Computed values

With rVV10, we obtain for ordered In$_{0.5}$Ga$_{0.5}$Se$_{0.25}$S$_{0.5}$Te$_{0.25}$ in Cm an average volume per atom of 27.9 A^3/atom.
Calculations on LiTiPtIn in F-43m with PBEsol yield an average volume per atom of 15.5 A^3/atom.